First-principles data

According to DFT (r2SCAN), Y3Co (space group Pnma) has a formation energy per atom of 0.0 eV/atom.

At the DFT (r2SCAN) level, BaAs$_2$P (space group C2/m) shows a formation energy per atom of -0.8 eV/atom.

At the r2SCAN+rVV10 level, In2AlN3 (space group Cmc21) shows a formation energy per atom of -0.6 eV/atom.

According to DFT (r2SCAN), pyrochlore indium digermanate has a formation energy per atom of -1.8 eV/atom.

According to DFT (r2SCAN), Nb2Ni2Si3 (space group Cmcm) has a formation energy per atom of -0.5 eV/atom.

At the DFT (r2SCAN) level, SrMgO2 (space group P3121) shows a formation energy per atom of -2.8 eV/atom.

According to DFT (r2SCAN), UMn$_6$Ge$_6$ (space group Immm) has a formation energy per atom of -0.2 eV/atom.

According to r2SCAN+rVV10, Zr2Ge2SbTe (space group P4mm) has a formation energy per atom of -0.8 eV/atom.